First-principles data

the reaction Ir(EtCp)(cod)* + H* → Ir(cod)* + EtCpH* on Ir(111), EtCpH: 1-ethylcyclopentadiene, cod: 1,5-cyclooctadiene / rev-vdW-DF2 (remark: this method missed its lab check; the path may rise further; only an estimate, as no saddle converged) / transition-state energy relative to the separately adsorbed reactants 0.85 eV
*CH3OH + *Br → *CH3O + *HBr on Mo(110) / rev-vdW-DF2 (remark: this method missed its lab check) / transition-state energy relative to the separately adsorbed reactants 1.31 eV
*CH3C(CH)C(CH2)CH3 + *O → *CH3C(C)C(CH2)CH3 + *OH on Ru(0001) / r2SCAN+rVV10//rev-vdW-DF2 (remark: the same calculation in rev-vdW-DF2 missed its lab check) / transition-state energy relative to the separately adsorbed reactants 1.57 eV
*Rh(CH2CHCH2)3 + *O → *Rh(CH2CHCH2)2(CH2CHCH) + *OH on Rh(111) / rev-vdW-DF2 (remark: this method missed its lab check; a lower path, on which other bonds change too, may exist) / transition-state energy relative to the separately adsorbed reactants 0.78 eV
Langmuir–Hinshelwood step cyclo[CH(O)CH2CHCHCHCH2CH2CH](a) + O(a) → cyclo[CH(O)CH2CHCHCHCHCH2CH](a) + OH(a) over Cu(111) / rev-vdW-DF2 (remark: this method missed its lab check) / transition-state energy relative to the separately adsorbed reactants 0.55 eV